First-principles data

BaLaAl (Cmcm) / r²SCAN / maximum spin moment within an atomic sphere: 0.14 Bohr magnetons
Sc4MnRu5 (P4/mmm) / r²SCAN / maximum spin moment within an atomic sphere: 3.39 Bohr magnetons
TlCdCoCl₅ (C2/c) / r2SCAN+U+rVV10 / maximum spin moment within an atomic sphere: 2.59 Bohr magnetons
LaMgCo₂ (Amm2) / r²SCAN / maximum spin moment within an atomic sphere: 1.58 Bohr magnetons
TaV₂Te₆ (C2/m) / r2SCAN+rVV10 / maximum spin moment within an atomic sphere: 1.74 Bohr magnetons
KGdZnSe₃ (Cmcm) / r2SCAN+rVV10 / maximum spin moment within an atomic sphere: 6.98 Bohr magnetons / energy of the lowest competing magnetic order relative to the lowest altermagnetic order: -1.2 meV per magnetic atom
CuMn₃Br₈ (C2/m) / r2SCAN+U+rVV10 / maximum spin moment within an atomic sphere: 4.54 Bohr magnetons
ScZr3Ti2 (P-62m) / r²SCAN / maximum spin moment within an atomic sphere: 1.00 Bohr magnetons / average spin splitting within 1 eV below the valence band maximum: 0.010 eV / mean spin-splitting energy over the first 1 eV of the unoccupied bands: 0.010 eV / maximum current spin polarization: 0.0 % / energy of the lowest competing magnetic order relative to the lowest altermagnetic order: 25 meV per magnetic atom
Nb3Mo2Mn (Cmmm) / r²SCAN / maximum spin moment within an atomic sphere: 2.95 Bohr magnetons
MnCo₅Zn₂ (I4/mmm) / r²SCAN / maximum spin moment within an atomic sphere: 3.20 Bohr magnetons
CsBa₂NpO₅ (Immm) / r2SCAN+U / maximum spin moment within an atomic sphere: 1.85 Bohr magnetons
Fe₃Zn (Cmmm) / r²SCAN / maximum spin moment within an atomic sphere: 2.82 Bohr magnetons